Simulation summary

Hf3S4Se2 (space group C2/m) by PBE+D3(BJ) → mean atomic volume 22.5 Å^3/atom
ordered Sn0.25Si0.75 (space group Cm) by DFT (LDA) → mean atomic volume 22.6 Å^3/atom
Co4Al3Fe (space group Im-3m) by EAM (force field) → mean atomic volume 12.5 Å^3/atom
ScZr3Si4 (space group Imm2) by PET-OMAD-S (machine-learned potential) → mean atomic volume 17.3 Å^3/atom